DFT results

Ti4Mo (P21/m), (010) surface, 6.5 Å film by HSE06 hybrid DFT (remark: doubtful: it includes the strain energy of another functional's geometry) => surface energy σ 2.22 J/m^2
orthorhombic BaMnN3 (Cmcm, orthorhombic), (1 0 0) face, 8.3 Å film by r2SCAN meta-GGA => surface energy σ 0.96 J/m^2
tetragonal TiPdNiAu (I-4m2, tetragonal), (1 0 0) face, 7.7 Å film by optB86b-vdW (remark: doubtful: it includes the strain energy of another functional's geometry) => surface energy σ 2.23 J/m^2
ceria (ceric oxide), (3 1 1) face, 9.8 Å film by PBEsol+D3(BJ)+U (remark: doubtful: it includes the strain energy of another functional's geometry) => surface energy σ 2.22 J/m^2 [expt.: CeO2 (Fm-3m): mean surface energy 0.86 J/m² (surface enthalpy, hydrated surface, averaged over facets, calorimetry on nanoparticles)]
orthorhombic Li2TlCl3 (Immm, orthorhombic), (0 1 0) face, 10.2 Å film by DFT (PBEsol) => surface energy σ 0.14 J/m^2
Y2Ni2Sn (P4/mbm), (100) surface, 3.6 Å film by SevenNet-l3i5 (machine-learned potential) => surface energy σ 1.08 J/m^2
Na3AuO2 (P42/mnm), (100) surface, 9.7 Å film by r2SCAN+D3(BJ)-ATM => surface energy σ 0.70 J/m^2
BaZnAlSi2 (I-4m2), (100) surface, 6.7 Å film by DFT-LDA (remark: doubtful: it includes the strain energy of another functional's geometry) => surface energy σ 0.88 J/m^2